First-principles data

cubic perovskite SrNbO3 (Pm-3m) by r2SCAN meta-GGA => shear modulus 90 GPa, Young's modulus 234 GPa
Li4TiS4 (I-42m) by r2SCAN+rVV10 => shear modulus 15 GPa, Young's modulus 39 GPa
Mg4PdGa (#216) by r2SCAN meta-GGA => shear modulus 27 GPa, Young's modulus 70 GPa
Ni4Zn3Si (#123) by r2SCAN meta-GGA => shear modulus 67 GPa, Young's modulus 177 GPa
Ga2SiTe (#115) by r2SCAN+rVV10 => shear modulus 36 GPa, Young's modulus 90 GPa
YRh2Ge2 (#139) by DFT (PBEsol) => shear modulus 71 GPa, Young's modulus 184 GPa
Zr3TaFe8 (#160) by r2SCAN meta-GGA => shear modulus 91 GPa, Young's modulus 226 GPa
TaNb6Sb (#200) by DFT (PBEsol) => shear modulus 88 GPa, Young's modulus 228 GPa